The reaction Ga(SCH3)2* + F* + CH3SH(g) → Ga(SCH3)3* + HF(g) at a top Ga atom (originally bonded to 3 F and 2 O) on fluorinated β-phase Ga$_2$O$_3$(010) with 11.6 F per square nanometre (1.37 nm² slab cell) was studied in ωB97M-V//r2SCAN+rVV10 (remark: not checked against measurements; a state may be metastable; the surface is metastable, as it has a lower form), where its reaction energy ΔE for taking up the ligand equals 0.17 eV.
an isolated neutral Al–Te atom pair (lowest potential curve found, separated-atom asymptote set to zero) was studied in scalar-relativistic r2SCAN (remark: not checked against measurements), where its potential energy of interaction with the atoms 1.1 Å apart equals 75.58 eV, its potential energy of interaction with the atoms 1.2 Å apart equals 51.08 eV, its potential energy of interaction with the atoms 1.3 Å apart equals 34.68 eV, its potential energy of interaction with the atoms 1.4 Å apart equals 23.21 eV, its potential energy of interaction with the atoms 1.5 Å apart equals 14.95 eV and its potential energy of interaction with the atoms 1.6 Å apart equals 8.968 eV.
the peroxide state of self-trapped holes (charge +2) in amorphous In-Ga oxide with cation ratio In:Ga = 1:2 (on atoms within a few Å of an O site at the top of the valence band, originally bonded to Ga at 1.81 Å, Ga at 1.86 Å) was studied in HSE06 (relaxed in HSE06) (remark: a learned potential made the glass; not checked against measurements, and a related check on crystals missed; one site in one model), where its correlation energy U including structural relaxation equals -0.47 eV.
Within PBEsol on r2SCAN geometries, the recoil ejection of SiCl3 from the surface of p(2×2)-reconstructed Si(100) slab (initially adsorbate-free, tilted dimers) with Cl added at a surface density of 8.5 nm⁻² (SiCl$_3$ recoiling as a unit along the outward normal, bound to the surface by 1 Si–Si bond, its Si initially 1.35 Å below the uppermost atom, 1.18 nm² supercell at 0 K) (remark: the same calculation in r2SCAN missed its lab check on differences between elements' cohesive energies) is found to have a frozen-fragment dissociation energy for loss of neutral SiCl$_3$ of 2.72 eV.
Within HSE06-D3(BJ)//r2SCAN+rVV10, the reaction O-H* + HfCl4 → O-HfCl3* + HCl at a full inhibitor layer of 1,3-dimethylimidazol-2-ylidene (bound by IMe + H* → C5H9N2*; 0.7 per nm²) on amorphous SiO2 with 4.1 OH per nm² (1.45 nm² cell) (remark: not checked against measurements; one patch of a glass that a learned potential made; the slab has a lower form) is found to have a transition-state energy relative to the separated reactants of -1.54 eV, a transition-state energy relative to the adsorbed state of 0.87 eV, a change in transition-state energy on inhibition, inhibited minus uninhibited, most favourable site on each surface of -0.81 eV, a reaction energy to the adsorbed products, relative to the separated reactants of -1.98 eV and an overall energy change of reaction from isolated reactants to isolated products of -1.56 eV.
an O vacancy in amorphous In-Ga-Zn oxide (In:Ga:Zn = 4:2:3) (mean over sites, Fermi level at the conduction band minimum, against ½O2) was studied in HISS (remark: a learned potential made the glass; not checked against measurements; some of its traps are shallow in r2SCAN, and may ionise in a larger cell), where its energy required to form the defect in charge state 0 equals 3.92 eV.
AlHMe2 adsorbed on Ru(0001), with a quarter layer of O in hcp hollows (2×2) (molecular adsorption, coverage 0.99 nm⁻²) was studied in vdW-DF2 (remark: partly dissociated, with a bond stretched by over 18%; at best metastable, as a reacted form is lower in r2SCAN+rVV10), where its shortest bond from adsorbate H to surface Ru equals 1.74 angstrom.
Cl$_2$/hydroxylated m-ZrO$_2$($\bar{1}$11), bridging OH density 4.5 nm⁻² (molecular adsorption, coverage 0.75 nm⁻²) was studied in r2SCAN+rVV10 (remark: at best metastable, as a reacted form is lower in r2SCAN+rVV10; a bond of the surface opens), where its net QTAIM charge of the adsorbate equals -0.39 e and its change in vacuum level on adsorption equals 0.28 eV.
Within ωB97M-V//ωB97X-D3(BJ), gaseous RuMeF3 (name: trifluoro(methyl)ruthenium) (remark: not checked against measurements) is found to have a vertical photodetachment energy of the anion of 4.04 eV.
Mo on Ti's site in amorphous Ti42C17N41 (mean over sites) was studied in PBEsol on r2SCAN geometries (remark: not checked against measurements; a learned potential made the glass; sites were chosen for an easy hop of the host's atom), where its solute–vacancy binding energy for an adjacent Ti vacancy (positive = attraction) equals 0.05 eV, its jump barrier into an adjacent titanium vacancy equals 2.01 eV and its vacancy-hop activation energy relative to Ti self-diffusion (migration barrier difference minus binding energy) equals 0.59 eV.
Within harmonic transition-state theory on optB88-vdW//rev-vdW-DF2, the reaction Rh(Cp)* → Rh(cyclo[CCHCHCHCH])* + H* on Si-terminated MnP-type RhSi(011) (axes b < a < c) (remark: the same calculation in rev-vdW-DF2 missed its lab check on barriers; the barrier may be too low, as DFT didn't follow the whole path) is found to have a log₁₀ of the forward rate constant k$_f$ (s⁻¹) at 200 °C of -4.4, a log₁₀ of the forward rate constant k$_f$ (s⁻¹) at 300 °C of -1.5, a log₁₀ of the forward rate constant k$_f$ (s⁻¹) at 400 °C of 0.6 and a log10 k$_b$ (s⁻¹ per site, unit coverages) at 300 °C of 1.7.
Within rev-vdW-DF2, I transfer from Al(CH$_3$CH(CH$_2$)CH$_3$)2I* to the Al/Sc-terminated Al$_3$Sc(111) surface to give Al(CH$_3$CH(CH$_2$)CH$_3$)2* and I* (remark: this method puts whole depositions too far uphill; an adsorbate has partly split) is found to have a ΔE$_r$ (each adsorbed species calculated separately) of -0.20 eV.
A Zn atom (bonded to 4 O; 3.83 Å from the defect) at an O vacancy holding one H (charge +1; as H on metal; the missing O was bonded to 2 In and 2 Ga; nearest metals Ga at 1.8 Å, In at 2.1 Å, Ga at 2.3 Å, In at 2.5 Å and In at 3.6 Å) in amorphous InGaZnO4 (cooled at 270 K/ps) was studied in r2SCAN meta-GGA (remark: such values missed their lab check; a learned potential made the glass), where its ⁶⁷Zn quadrupolar coupling constant C_Q equals 17.3 MHz and its electric-field-gradient (EFG) asymmetry η equals 0.88.
Within transition-state theory on optB88-vdW//r2SCAN+rVV10, bis(ethylcyclopentadienyl)ruthenium adsorbed on a full inhibitor layer of aniline (bound by aniline + OH* → C6H6N* + H2O; 2.7 per nm²) on a-TiO$_2$ with an OH site density of 4.1 sites/nm² (in-plane cell area 1.46 nm²) (remark: not checked against measurements; one patch of a glass that a learned potential made; with estimated vibrations) is found to have an Arrhenius E$_a$ for molecular desorption at 250 °C of 1.32 eV, a 150 °C rate constant for desorption as the intact molecule, as log10(k/s⁻¹) of 2.4, a 250 °C rate constant for desorption as the intact molecule, as log10(k/s⁻¹) of 5.5 and a 350 °C rate constant for desorption as the intact molecule, as log10(k/s⁻¹) of 7.5.
Within r2SCAN+rVV10 on r2SCAN geometries, cleavage on the (111) plane of SiC [F-43m] (cut between atomic planes 1.89 Å apart, with Si outermost on one side and C on the other) (remark: not checked against measurements; may depend on the slab's thickness) is found to have a relaxed cleavage energy (sum over both faces, 1×1 cell) of 7.40 J/m2 and an ideal work of separation W$_{sep}$ to create two unrelaxed surfaces of 7.93 J/m2.
Within a collision-limit estimate on ωB97M-V//PBE0-D3(BJ), the gas-phase reaction HfHCl3 → HfCl3 + H (remark: not checked against measurements) is found to have a common logarithm of an upper bound on the high-pressure-limit rate constant in s⁻¹ at 200 °C of -18.9, a common logarithm of an upper bound on the high-pressure-limit rate constant in s⁻¹ at 300 °C of -12.8 and a common logarithm of an upper bound on the high-pressure-limit rate constant in s⁻¹ at 400 °C of -8.5.
Within ωB97M-V//ωB97X-D3(BJ), gaseous SeH(NHMe) (name: hydrido(methylamido)selenium) is found to have a Se 4p component of the MO hosting the attached electron after dissociation of the anion of 98 % and a r$_{rms}$ of the excess-electron orbital (fragmented anion) of 1.5 angstrom.
the gas-phase ion-pair formation e⁻ + ZrCl2(NEtMe) → ZrCl(NEtMe)⁺ (rearranged) + Cl⁻ + e⁻ was studied in ωB97M-V//ωB97X-D3(BJ) (remark: not checked against measurements), where its reaction threshold energy from thermochemistry at 0 K equals 7.66 eV.
Within LC-ωPBE-D3(BJ)/SMD//B3LYP-D4, the oxidation of the Ge-Si bond in the SiGe cluster model GeH(GeH$_3$)$_2$-SiH$_3$ by aqueous peracetic acid (3 additional explicit water molecules, 1 M etchant, single-step oxidation) (remark: this method missed its lab check) is found to have a relative Gibbs energy of the pre-reactive complex (25 °C, separated reactants as zero) of 16.8 kJ/mol, a Gibbs energy of the transition state relative to the separated reactants (Ge-O forms, Si-O forms, Ge-Si breaks, O-O breaks and 4 H transfers, 25 °C) of 126.0 kJ/mol and a Gibbs free energy change from the separated reactants to the product complex at 25 °C of -393.8 kJ/mol.
the reaction Mo(N(CH3)2)* → Mo* + N(CH3)2* on Mo(110) precovered with 10.7 O per nm² (slab cell with a surface area of 1.12 nm²) was studied in harmonic transition-state theory on optB88-vdW//rev-vdW-DF2 (remark: the same calculation in rev-vdW-DF2 missed its lab check on clean surfaces' barriers; the layer has a lower arrangement that the search missed; the barrier may be too high, as the path starts above the reactants' lowest state; the layer rearranges into a higher form than its reference, and a lower one may exist), where its log10 k$_b$ (s⁻¹ per site, unit coverages) at 300 °C equals 2.8.
the RuAl(110)-supported Ir_6 cluster (bare support) (before reaction with the surface) was studied in RPBE (remark: the same calculation in r2SCAN+rVV10 missed its lab check; a larger cell may hold a lower, longer shape), where its energy of the heaped or upright form less the flat-lying form equals 1.15 eV.
An O atom (in C6H18HfN3O3; bonded to 2 O) of the adsorbed product of the step O-Hf(NMe2)3* + O3 → O-Hf(NMe2)2(NMeCH2-OOOH)* (earlier: Hf(NMe2)4 binds at O-H and loses NMe2 as HNMe2) on hydroxylated monoclinic HfO$_2$ ($\bar{1}$11) facet with 2.3 terminal OH and 2.3 μ-OH groups per nm² (coverage 0.76 × 10¹⁴ cm⁻²) was studied in r2SCAN ΔSCF on r2SCAN+rVV10 geometries (remark: its lab check passed, but had no case like this; the product may have lower forms; less sure, as electrons probably drifted into a level that the hole pulls down), where its O 1s BE (vs. E$_{vac}$ of the adsorbate-free surface, one-point calibration to experiment) equals 539.25 eV, its binding energy offset of the oxygen 1s photoemission peak from the substrate's own peak equals 4.04 eV and its final-state relaxation term in BE(O 1s) − BE(substrate O 1s) equals 0.08 eV.
Within r2SCAN+rVV10, initially bare bixbyite In2O3(111), after replacing 1.7 O per nm² by 2 F each (1.78 nm² cell) is found to have a ΔV$_{vac}$ relative to the unmodified surface, referenced to the bulk-like potential in the slab interior of 0.42 eV.
Within PBEsol ΔSCF on r2SCAN+rVV10 geometries, a Si atom (in ClSi; bonded to Cl, and to 4 W of the surface) of reacted Si2Cl6 (split into ClSi (on W), Cl2Si (on W) and 3 × Cl (on W)) on clean W(110) (coverage 0.88 × 10¹⁴ cm⁻²) (remark: not checked against measurements; other products may be lower) is found to have a chemical shift of the silicon 2p3/2 binding energy relative to Si with 3 Cl and one Si as neighbours in Si$_2$Cl$_6$ vapour after adding the work function of the surface without adsorbate of -4.45 eV.
the gas-phase ion-pair formation e⁻ + Ge(OEt)4 → Ge(OEt)3⁻ + OEt⁺ (rearranged) + e⁻ was studied in ωB97M-V//ωB97X-D3(BJ) (remark: not checked against measurements), where its reaction threshold energy from thermochemistry at 0 K equals 7.46 eV.
Within LAK on r2SCAN geometries, an O atom (neighbours Ga at 1.80 Å (which has 4 O), Ga at 1.94 Å (5 O), Ga at 1.97 Å (3 O); 2.9 Å from the defect) at an O vacancy holding one H (charge 0; as H on metal; the missing O was bonded to 2 Ga and 2 Zn; nearest metals Ga at 1.9 Å, Zn at 2.1 Å, Ga at 2.1 Å, Zn at 3.2 Å and Ga at 3.2 Å) in amorphous Ga-Zn oxide (Ga:Zn = 2:1) (remark: a learned potential made the glass; this form is never the stable one in HSE06) is found to have a site-projected s spin magnetisation (PAW sphere) of 0.004 electrons and a p-projected spin density integrated over the atomic PAW sphere of 0.048 electrons.
Within ωB97X-D3(BJ), gaseous NClBr⁻ (triplet, in loosely held pieces, anion of: bromochloronitrogen) is found to have a Hirshfeld charge on N of -0.21 e, a Hirshfeld charge on Cl of 0.10 e, a Hirshfeld charge on Br of -0.89 e, a Hirshfeld N$_α$ − N$_β$ for the N atom of 1.51, a Hirshfeld N$_α$ − N$_β$ for the Cl atom of 0.48 and a Hirshfeld N$_α$ − N$_β$ for the Br atom of 0.01.
An N vacancy (charge +3; 1.8 Å into the amorphous Si3N4 from the interface at the N face (000-1) of Al0.25Ga0.75N; nearest its centre are Si at 2.1 Å, N at 2.7 Å and N at 2.7 Å) in a stack of Si$_3$N$_4$/Al$_{0.25}$Ga$_{0.75}$N (polar faces) was studied in PBEsol on HSE06 geometries (remark: atoms' shifts narrowly missed their lab check; one small model of the interface), where its defect-induced initial-state Si 2p core-level shift for one atom 2.1 Å from the defect center equals 1.68 eV, its initial-state contribution to the defect-induced N 1s binding-energy shift ΔE$_B$ of an individual atom 2.7 Å from the defect center (algebraically lower of 2 distinct shifts at that distance) equals 1.43 eV, its initial-state contribution to the defect-induced N 1s binding-energy shift ΔE$_B$ of an individual atom 2.7 Å from the defect center (algebraically higher of 2 distinct shifts at that distance) equals 1.55 eV, its defect-induced initial-state N 1s core-level shift for one atom 2.8 Å from the defect center equals 1.53 eV, its defect-induced initial-state Si 2p core-level shift for one atom 2.8 Å from the defect center equals 1.72 eV and its defect-induced initial-state N 1s core-level shift for one atom 3.0 Å from the defect center equals 1.20 eV.
Within PBEsol + transition-state theory with r2SCAN vibrations, TiSi [Pnma, #62] (stoichiometric composition) (remark: the same calculation in r2SCAN missed its lab check on diffusion in compounds; leaves out a mechanism that could be faster; a lower path may exist) is found to have a local Arrhenius slope −k$_B$ ∂ln D/∂(1/T) at 300 °C for net-transport, non-tracer D of whole formula units along c of 5.86 eV, a lg(D$_{∥c}$/(cm²/s)) for net, non-tracer transport of complete formula units, T = 100 °C of -77.7, a lg(D$_{∥c}$/(cm²/s)) for net, non-tracer transport of complete formula units, T = 300 °C of -50.0 and a lg(D$_{∥c}$/(cm²/s)) for net, non-tracer transport of complete formula units, T = 400 °C of -42.4.
Within HSE06 (partly with r2SCAN force constants) + T-matrix and Boltzmann transport, Ru on Al's site in wurtzite AlN [P63mc] (charge +1, no free-carrier scattering, 1e20 defects/cm³) (remark: the same calculation in r2SCAN missed its lab check on dopants that give free carriers; from a small supercell, whose images affect the defect strongly) is found to have a mean rate of pure mass-difference scattering of phonons by defects at 2 THz of 1.2 ns⁻¹, a mean rate of pure mass-difference scattering of phonons by defects at 3 THz of 9.2 ns⁻¹, a mean rate of pure mass-difference scattering of phonons by defects at 4 THz of 67 ns⁻¹, a mean rate of pure mass-difference scattering of phonons by defects at 6 THz of 180 ns⁻¹, a mean rate of pure mass-difference scattering of phonons by defects at 8 THz of 60 ns⁻¹ and a mean rate of pure mass-difference scattering of phonons by defects at 12 THz of 65 ns⁻¹.
Within HSE06 hybrid DFT, interstitial Cr in zinc-blende AlAs [F-43m] (remark: a lower state may be missing; a further charge may be stable; this method missed its lab check) is found to have a lowest stable defect charge state of 0.00 e.
Within ωB97M-V without VV10//ωB97X-D3(BJ), gaseous SiH3Cl (name: chlorosilane) is found to have a dipole moment of 1.27 D and a mean static electronic polarizability ⟨α⟩ of 6.28 Å3.